crystal, case, theory, remark, isotropic HFCC of ⁶⁷Zn [MHz], ⁶⁷Zn hyperfine coupling A_xx (smallest-magnitude principal value) [MHz], intermediate-magnitude ⁶⁷Zn A-tensor principal component [MHz], largest-magnitude ⁶⁷Zn A-tensor principal component [MHz]
amorphous 1:3:6 indium-gallium-zinc oxide, "Zn atom (neighbours O at 1.87 and 1.90 Å; nearest metal Zn at 2.90 Å; 1.74 Å from the defect) with the most spin in its sphere at an O vacancy (charge +1; the missing O was bonded to 1 Ga and 3 Zn; nearest metals Zn at 1.7 Å, Zn at 2.0 Å, Zn at 2.6 Å, Ga at 2.7 Å and Ga at 3.4 Å)", LAK on r2SCAN geometries, not checked against measurements; a learned potential made the glass; the isotropic part lacks core polarization; this form is never the stable one in HSE06, 503, 492, 493, 524